CuAl2 (space group I4/mcm), interstitial C next to a vacancy of Cu by LAK + defect scattering theory (remark: not checked against measurements) -> direction-averaged residual resistivity per atomic percent in the dilute limit 12.6 μΩ cm per at.%
Al3Ir (space group P63/mmc, no. 194), oxygen interstitial complexed with an iridium-site vacancy by PBEsol + defect scattering theory (remark: not checked against measurements; the lattice has imaginary phonons in one or more functionals; a host atom left its site as it relaxed; may depend on the cell's size) -> direction-averaged residual resistivity per atomic percent in the dilute limit 72.7 μΩ cm per at.%